DFT results

Crystal, Case, Method, Remark, Result
"Al0.67Sc0.33N:Y (16.7 cat%), layered hexagonal structure with the layers fixed flat", "clamped to the wurtzite phase's (0001) plane at 0% biaxial strain, one quasi-random Al24Sc16Y8N48 cell", DFT-PBEsol, not checked against measurements, energy relative to the wurtzite film 132.2 meV per formula unit
(001)-oriented LaNiO3/P4mm-KNbO3/LaNiO3 heterostructure with LaO-terminated electrodes under short-circuit boundary conditions, "17 cation planes thick, ending in NbO2, cubic perovskite LaNiO3 strained to fit the film, started as one domain, polarity named as it started, at the interface that the polarization points toward", r2SCAN+rVV10, "not checked against measurements; the film split into two opposed domains, so its polarization and field are only means", distance from the film's outermost cations to the electrode's first plane 2.12 Å; buckling of the electrode's first plane 0.26 Å; Bader charge of the nearer half of the electrode 0.88 e/nm²; mean Bader charge of the film's outermost O -1.30 e; greatest height of the film's O beyond its outermost cations 0.17 Å
the reaction CO2* → CO* + O* on Ir(211) precovered with 5.5 O per nm², 1.09 nm² cell, harmonic transition-state theory on optB88-vdW//rev-vdW-DF2, the same calculation in rev-vdW-DF2 missed its lab check on clean surfaces' barriers, "log10 of the forward rate constant in s⁻¹ (200 °C) 1.5; log10 of the forward rate constant in s⁻¹ (300 °C) 3.0; log10 of the forward rate constant in s⁻¹ (400 °C) 4.1; log10 of the backward rate constant in s⁻¹ (300 °C, per site at unit coverages) 5.1; log10 of the reaction probability per collision from the gas (300 °C, if the layer doesn't block it) -8.1"
dissociation step *CCF2 → *CF2 + *C on the (100) facet of Rh, -, rev-vdW-DF2, this method missed its lab check, activation barrier from the adsorbed reactant 0.99 eV